DFT results

Formula  Space group  Case  Theory  Remark  Result
tetragonal CuMo  P4/mmm, #123  tungsten on the molybdenum site (W(Mo)), on 1 of 16 sublattice sites  DFT-HSE06  -  near-Fermi-level density of states (DOS, window half-width ≈ 0.4 eV) 0.530 states/eV per atom
triclinic Ge4SiSn  P1, #1  neutral antisite tin on the germanium sublattice (Sn(Ge)) (site 3 of 8), 24-site supercell  DFT-r2SCAN  -  avg. 1NN radial relaxation around the defect (+ outward, − inward) 0.107 angstrom; greatest distance moved by any host atom 0.135 angstrom
tetragonal Br2HK  I4/mcm, #140  -  DFT-HSE06  -  calculated largest gap near E_F 5.534 eV; calculated highest occupied to lowest unoccupied eigenvalue gap 5.534 eV
orthorhombic AsRhTe  Pca2_1, #29  -  DFT-r2SCAN  -  hole eff. mass (directional harmonic avg.) 0.287 m_0
Ba2Pd4InSn3  C222  Au substituting for Pd (site 2 of 3), 1 in 12  DFT-PBEsol  -  substitution energy 0.27 eV
IrNiSrZn  -  thin (11-20)-oriented layer, with a thickness of about 8 Å  PBEsol+DMFT  -  calculated energy gap 0.00 eV
monoclinic CGeSi7Sn  Cm, #8  -  DFT-HSE06  -  enthalpy of formation 0.21 eV per atom
monoclinic Ge2NiSi2Ti3  Pm, #6  -  DFT (LDA)  -  near-Fermi-level density of states (DOS, window half-width ≈ 0.4 eV) 0.606 states/eV per atom
trigonal PdYZn  P31m, #157  gallium on the zinc site (Ga(Zn)), on 1 of 9 sublattice sites  vdW-DF-cx  -  near-Fermi-level density of states (DOS, window half-width ≈ 0.4 eV) 0.650 states/eV per atom
Mo9NiSi6  C2  neutral Mo vacancy (15-fold site), 32-atom cell, from the pure elements  DFT (LDA)  doubtful: it includes the strain energy of another functional's geometry  ΔE_f 2.30 eV
V5Ir  Cmmm  (010) surface, 12.5 Å film  DFT-r2SCAN  -  calculated energy gap 0.00 eV
(0 1 0)-oriented monoclinic GePt2Si2 surface  P2_1/m, #11  7.2 Å slab  HSEsol+SOC  -  work function 4.74 eV
In3PAs2  Cm  neutral In vacancy (site 5 of 6), 36-atom cell, from the pure elements  DFT-PBEsol  doubtful  ΔE_f 3.37 eV
monoclinic GePdSe3  C2/m, #12  -  SCAN  -  strong-absorption edge at α = 10 × 10⁴ cm⁻¹ 1.830 eV; optical reflectivity at a wavelength of 589 nm 40.38 %; refractive index n (λ = 589 nm) 4.146; absorption index k at 589 nm 1.156; refractive index n (λ = 193 nm) 1.877; absorption index k at 193 nm 1.833
hexagonal AlHf2  P6_3/mmc, #194  -  PET-OMAD-S (machine-learned potential)  -  bulk modulus B_0 109 GPa
orthorhombic S4SnTe  Pmn2_1, #31  two-dimensional (2D) nanosheet, 1-layer-thick film  HISS  doubtful  m_e* 0.41 m_0